{"compound": "SnO(SO4)", "space_group": "No. 15", "system": "electrons", "method": "r2SCAN+SOC", "Seebeck coefficient at 600 K and a carrier concentration of 1e+18 cm⁻³ [uV/K]": -523, "Seebeck coefficient at 600 K and a carrier concentration of 1e+19 cm⁻³ [uV/K]": -327, "Seebeck coefficient at 600 K and a carrier concentration of 1e+20 cm⁻³ [uV/K]": -147, "Seebeck coefficient at 600 K and a carrier concentration of 1e+21 cm⁻³ [uV/K]": -43}
{"compound": "Ca2NbO3N", "space_group": "No. 36", "method": "r²SCAN", "electronic dielectric constant": 4.46, "ionic dielectric constant": 10.2, "refractive index n": 2.11, "optical anisotropy Δn": 0.211, "sub-bandgap reflectance": 0.128, "electronic polarizability volume [Å³ per formula unit]": 12.6}
{"compound": "CdAsP", "space_group": "I212121", "method": "r2SCAN+SOC", "remark": "The undoped crystal's own electrons and holes change the coefficient by 10 μV/K or more up to 10¹⁸ per cm³ at 900 K, and the second set's often at heavier doping and lower temperature too. Those values hang on the gap, and on giving electrons and holes the same relaxation time. r2SCAN usually makes a gap too narrow. HSE06 gives these bands a gap of 1.16 eV", "ratio of electrical conductivity to relaxation time at 600 K without doping [×10¹⁸ per Ω m s]": 0.0020, "ratio of electrical conductivity to relaxation time at 900 K without doping [×10¹⁸ per Ω m s]": 0.057}
{"compound": "Nb5Si3 (pentaniobium trisilicide)", "space_group": "No. 140", "method": "r²SCAN", "superconducting Tc (mu* = 0.10) [K]": 0.18, "superconducting Tc (mu* = 0.16) [K]": 0.00}
{"compound": "ordered Mg0.75Cd0.25Se", "space_group": "No. 215", "method": "r2SCAN+rVV10 and r2SCAN", "second-order elastic constant C11 [GPa]": 63.6, "second-order elastic constant C12 [GPa]": 45.5, "second-order elastic constant C44 [GPa]": 24.3}
{"compound": "fergusonite lanthanum niobate", "space_group": "No. 15", "expt.": "refractive index = 2.087 (at 589 nm, least principal value)", "method": "r²SCAN", "electronic dielectric constant": 4.41, "ionic dielectric constant": 19.3, "refractive index n": 2.10, "optical anisotropy Δn": 0.093, "sub-bandgap reflectance": 0.126, "electronic polarizability volume [Å³ per formula unit]": 10.7}
{"compound": "PbHfS3", "space_group": "No. 62", "system": "holes", "method": "HSE06+SOC", "Seebeck coefficient at 900 K and a carrier concentration of 1e+18 cm⁻³ [uV/K]": 666, "Seebeck coefficient at 900 K and a carrier concentration of 1e+19 cm⁻³ [uV/K]": 468, "Seebeck coefficient at 900 K and a carrier concentration of 1e+20 cm⁻³ [uV/K]": 274, "Seebeck coefficient at 900 K and a carrier concentration of 1e+21 cm⁻³ [uV/K]": 105}
{"compound": "Ca2RuH6", "space_group": "Fm-3m", "method": "r²SCAN", "electronic dielectric constant": 4.31, "ionic dielectric constant": 6.58, "refractive index n": 2.08, "optical anisotropy Δn": 0.000, "sub-bandgap reflectance": 0.122, "electronic polarizability volume [Å³ per formula unit]": 11.6}
{"compound": "LaRu2As2", "space_group": "I4/mmm", "method": "r²SCAN", "temperature coefficient of resistivity at 300 K [% per K]": 0.34, "77 K resistivity [μΩ-cm]": 20, "electrical resistivity ρ at 300 K of a 8 nm wire oriented along the most favourable of the three axes [μΩ-cm]": 48, "300 K current-weighted mean free path of conduction electrons [nm]": 1.9, "Drude lifetime τD at T = 300 K [fs]": 3.2, "κe (Wiedemann–Franz, 300 K) [W/(m K)]": 8.5}
{"compound": "AgBS2", "space_group": "R3c", "method": "r²SCAN", "maximum Pockels coefficient r_max [pm/V]": 3.93, "maximum n³r [pm/V]": 47.4, "max. EO figure of merit n³r/εr (εr parallel to the field) [pm/V]": 6.76}
{"compound": "Ca3ScRhO6", "space_group": "No. 167", "method": "r²SCAN", "1D u_rms(Ca) at 298 K [angstrom]": 0.078, "1D u_rms(Sc) at 298 K [angstrom]": 0.064, "1D u_rms(Rh) at 298 K [angstrom]": 0.055, "1D u_rms(O) at 298 K [angstrom]": 0.084}
{"compound": "huntite-type yttrium gallium borate", "system": "electrons", "method": "r2SCAN+SOC", "peak thermoelectric power factor per relaxation time at 300 K [×10¹⁰ W/(m K² s)]": 7.8, "peak thermoelectric power factor per relaxation time at 600 K [×10¹⁰ W/(m K² s)]": 18, "peak thermoelectric power factor per relaxation time at 900 K [×10¹⁰ W/(m K² s)]": 24}
{"compound": "Y3InO6", "space_group": "Cmc21", "method": "r²SCAN", "1D u_rms(Y) at 298 K [angstrom]": 0.067, "1D u_rms(In) at 298 K [angstrom]": 0.081, "1D u_rms(O) at 298 K [angstrom]": 0.081}
{"compound": "AgMg2GaSe4", "space_group": "No. 121", "system": "for T = 300 K", "method": "r2SCAN+rVV10", "median mean free path of heat-carrying phonons [nm]": 59, "median speed of heat-carrying phonons [km/s]": 1.8, "median phonon lifetime (heat-carrying modes) [ps]": 30}
{"compound": "Ca2RuO4", "space_group": "Pbca", "method": "r²SCAN", "mean on-site force constant Φii of Ca [N/m]": 136, "mean on-site force constant Φii of Ru [N/m]": 466, "mean on-site force constant Φii of O [N/m]": 178}
{"compound": "Cr2O3", "space_group": "R-3c", "expt.": "bulk modulus = 232.2 GPa (α-Al2O3 type (trigonal), single crystal, 293 K, isothermal, Hill average, ultrasonic pulse)", "method": "r2SCAN+U", "pressure shift rate of the highest-frequency vibrational mode [cm-1/GPa]": 4.5, "Gruneisen parameter of the highest phonon mode": 1.54, "min. Grüneisen γ (modes ≥ 50 cm-1)": 0.34, "K0 [GPa]": 233}